bixbyite In2O3 [Ia-3], H on O's site, with the pure elements as reservoirs / HSE06 (remark: not checked against measurements) / formation energy with Fermi level in mid gap: 1.98 eV / most stable charge with Fermi level in mid gap: 1 e / formation energy with Fermi level at valence band top (charge +1): 0.67 eV
a-Al2O3 slab with 7.2 surface OH per nm², reaction BuPO3H2 → O2P(OH)Bu* + H* (by O-H scission; BuPO3H2 = butylphosphonic acid), simulation cell cross-section 1.11 nm² / HSE06-D3(BJ)//r2SCAN+rVV10 (remark: r2SCAN+rVV10 missed its lab check on barriers; one patch of a glass that a learned potential made; other bonds change too; the slab has a lower form) / activation barrier (from the adsorbed state): 0.77 eV / transition-state energy (relative to the separated reactants): -1.81 eV
Zn substituting for Ru at the Σ3 (112)[1-10] symmetric tilt grain boundary in CsCl-type RuAl, one solute atom per 0.87 nm² / r2SCAN (remark: not checked against measurements; the host has moments that may be an artifact) / segregation energy from a substitutional site in bulk RuAl (negative if bound) (most stable site): -0.32 eV
the gas-phase dissociative electron attachment e⁻ + Zn(OEt)2 → Zn(OEt) + OEt⁻ / PBE0-D3(BJ)//ωB97X-D3(BJ) (remark: not checked against measurements) / thermochemical threshold energy at 0 K: 1.87 eV